Computed values

r²SCAN gives NbCo2Ni2Ag [Imm2] a net spin moment of 0.48 μB/atom.
r2SCAN+D3(BJ) gives HfPt₃Pd₄ (100) [No. 71] (9.8 Å film) an electron work function of 4.93 eV.
GGA-PBEsol predicts that RuRhAl12 [Amm2] has an electronic density of states near the Fermi level (within about 0.4 eV) of 0.325 states/eV per atom.
HSE predicts that the (110) facet of GdP (gadolinium monophosphide) [No. 225] (10.0 Å film) has an electronic density of states near the Fermi level (within about 0.2 eV) of 0.117 states/eV per atom and a highest spin magnetic moment among all atomic sites of 6.911 Bohr magnetons.
r2SCAN+SOC gives a neutral Sn antisite on the Au site (site 3 of 3) in Pd₇Au₆Sn₃ [No. 123] (32-atom cell) an electronic density of states near the Fermi level (within about 0.4 eV) of 0.338 states/eV per atom.
rVV10 gives Pt2Se3Te [P1] an electronic density of states near the Fermi level (within about 0.4 eV) of 0.341 states/eV per atom.
r²SCAN predicts that Cd incorporated on the In sublattice in Pd₂InGa [No. 194] (1 in 8) has an electronic density of states near the Fermi level (within about 0.4 eV) of 0.301 states/eV per atom.
r²SCAN gives a neutral vacancy on the Al sublattice in a sheet of CoAlCl₆ (32-atom cell) (remark: doubtful: the run may have ended in a false, metastable or unconverged electronic or spin state) an out-of-plane distance between the outermost atoms of 2.741 angstrom, a mean radial displacement of the defect's first coordination shell (positive outward) of 0.052 angstrom and a maximum atomic displacement in the host lattice of 0.137 angstrom.
PET-OMat-S (machine-learned potential) predicts that Rh2Pt4In3Sn5 [Pm] has an enthalpy of formation of -0.45 eV per atom.
HSE06+D3(BJ) predicts that a sheet of Hf2Pt3S7Se3 [Cm] (2 layers) has a calculated bandgap of 1.40 eV.
mBEEF predicts that B8 baria (10-10) (16.2 Å film) has a valence band maximum below the vacuum level of 1.96 eV. Experimentally, BaO (Fm-3m) has an ionisation energy of 5 eV (photoemission threshold).
r²SCAN gives In incorporated on the Al sublattice (next to 9 Al and 3 Ni) in NiAl (nickel monoaluminide) [No. 164] (1 in 27) (remark: doubtful) a DOS spin polarization near EF of -38.35 % and a highest spin magnetic moment among all atomic sites of 0.898 Bohr magnetons.